Simulation summary

ωB97M-V//r2SCAN+rVV10 run on NiCl2(10-14), reaction Ni* + 2 Cl* + 2 iPrOH(g) → Ni vacancy + Ni(OiPr)2(g) + 2 HCl(g) at a top Ni atom (originally bonded to 5 Cl), 1.44 nm² cell (remark: r2SCAN+rVV10 missed its lab check on which materials etch) finished: overall reaction energy per atom removed = 4.98 eV
ωB97M-V//r2SCAN+rVV10 run on (01-12) GaF3 at the fivefold site, reaction Ga* + 3 F* + 2 NH3(g) → Ga vacancy + GaF3(NH3)2(g) at a top Ga atom (originally bonded to 5 F), 2.01 nm² cell (remark: not checked against measurements) finished: overall reaction energy per atom removed = 1.94 eV
r2SCAN+rVV10 run on (01-12) surface of α-AlF3 at its pentacoordinate site, reaction Al* + 3 F* + 3 HBr(g) → Al vacancy + AlBr3(g) + 3 HF(g) at a top Al atom (originally bonded to 5 F), 1.92 nm² cell (remark: this method missed its lab check on which materials etch) finished: overall reaction energy per atom removed = 6.36 eV
ωB97M-V//r2SCAN+rVV10 run on wurtzite-type ZnO(10-10), clean surface, reaction Zn* + 2 Hacnac(g) → Zn vacancy holding 2 H + Zn(acnac)2(g) (acnac = 4-iminopent-2-en-2-olate) at a top Zn atom (originally bonded to 3 O), 1.34 nm² cell (remark: r2SCAN+rVV10 missed its lab check on which materials etch) finished: overall reaction energy per atom removed = -0.84 eV
HSE06-D3(BJ)//r2SCAN+rVV10 run on bulk HfF4 [C2/c], etch reaction HfF4(s) + Hacac(g) → HfF3(acac)(g) + HF(g) (remark: only r2SCAN+rVV10 has a lab check's verdict) finished: overall reaction energy per atom removed = 2.09 eV
ωB97M-V//r2SCAN+rVV10 run on (0001) surface of fluorinated α-Al2O3, 10.2 F atoms/nm², reaction Al* + 3 F* + 2 CH3OH(g) → Al vacancy + AlF(OCH3)2(g) + 2 HF(g) at a top Al atom (originally bonded to 3 F and 3 O), in a rebuilt form of the surface, 1.37 nm² cell (remark: r2SCAN+rVV10 missed its lab check on which materials etch; the starting site has a lower form; the surface has many rebuilt forms, and lower ones may exist) finished: overall reaction energy per atom removed = 5.55 eV
rev-vdW-DF2//r2SCAN+rVV10 run on LaF3(s) [P-3c1], etch reaction LaF3(s) + CH3CN(g) → LaF3(CH3CN)(g) (remark: only r2SCAN+rVV10 has a lab check's verdict) finished: overall reaction energy per atom removed = 3.07 eV
rev-vdW-DF2//r2SCAN+rVV10 run on amorphous-phase HfO2, θ(F) = 6.7 nm⁻², reaction Hf* + 4 F* + 3 CH4(g) → Hf vacancy + HfF(CH3)3(g) + 3 HF(g) at a top Hf atom (originally bonded to 5 F and 1 O), 1.19 nm² cell (remark: r2SCAN+rVV10 missed its lab check on which materials etch; one patch of a glass that a learned potential made; the surface is metastable, as it has a lower form) finished: overall reaction energy per atom removed = 10.46 eV
rev-vdW-DF2//r2SCAN+rVV10 run on SnF4(001), reaction Sn* + 4 F* + 2 Al(CH3)3(g) → Sn vacancy + SnF2(CH3)2(g) + 2 AlF(CH3)2(g) at a top Sn atom (originally bonded to 6 F), 1.65 nm² cell (remark: r2SCAN+rVV10 missed its lab check on which materials etch) finished: overall reaction energy per atom removed = -0.02 eV
ωB97M-V//r2SCAN+rVV10 run on ScF3(s) [Pm-3m], etch reaction ScF3(s) + 2 Hacac(g) → ScF(acac)2(g) + 2 HF(g) (remark: only r2SCAN+rVV10 has a lab check's verdict) finished: overall reaction energy per atom removed = 2.46 eV
rev-vdW-DF2//r2SCAN+rVV10 run on HfF4(s) [C2/c], etch reaction HfF4(s) + 2 Hacac(g) → HfF2(acac)2(g) + 2 HF(g) (remark: only r2SCAN+rVV10 has a lab check's verdict) finished: overall reaction energy per atom removed = 1.63 eV
rev-vdW-DF2//r2SCAN+rVV10 run on β-ZrF4(100) bearing one additional ZrF4 unit, reaction Zr* + 4 F* + 2 HNMe2(g) → ZrF2(NMe2)2(g) + 2 HF(g) at the added Zr atom (originally bonded to 6 F), 1.54 nm² cell (remark: r2SCAN+rVV10 missed its lab check on which materials etch) finished: overall reaction energy per atom removed = 3.56 eV
HSE06-D3(BJ)//r2SCAN+rVV10 run on CoCl2(10-14), reaction Co* + 2 Cl* + H(Me2amd)(g) → Co vacancy + CoCl(Me2amd)(g) + HCl(g) (Me2amd = N,N'-dimethylacetamidinate) at a top Co atom (originally bonded to 5 Cl), 1.49 nm² cell (remark: r2SCAN+rVV10 missed its lab check on which materials etch) finished: overall reaction energy per atom removed = 3.14 eV
ωB97M-V//r2SCAN+rVV10 run on F-terminated bixbyite In2O3(111) (3.4 F nm⁻²), reaction In* + 3 F* + PMe3(g) → In vacancy + InF3(PMe3)(g) at a top In atom (originally bonded to 3 O and 3 F), 1.78 nm² cell (remark: not checked against measurements) finished: overall reaction energy per atom removed = 5.04 eV
rev-vdW-DF2//r2SCAN+rVV10 run on ZnF2(110), reaction Zn* + 2 F* + C2H6(g) → Zn vacancy + ZnF(C2H5)(g) + HF(g) at a top Zn atom (originally bonded to 5 F), 1.65 nm² cell (remark: r2SCAN+rVV10 missed its lab check on which materials etch) finished: overall reaction energy per atom removed = 3.73 eV
ωB97M-V//r2SCAN+rVV10 run on fluorinated (-111) surface of monoclinic ZrO2 with 18.0 F atoms per nm², reaction Zr* + 4 F* + Hacac(g) → Zr vacancy + ZrF3(acac)(g) + HF(g) at a top Zr atom (originally bonded to already come out onto the surface, 6.4 Å from its site, and has 6 F), in a rebuilt form of the surface, 1.33 nm² cell (remark: r2SCAN+rVV10 missed its lab check on which materials etch; the surface has many rebuilt forms, and lower ones may exist; the surface is metastable, as it has a lower form) finished: overall reaction energy per atom removed = 2.23 eV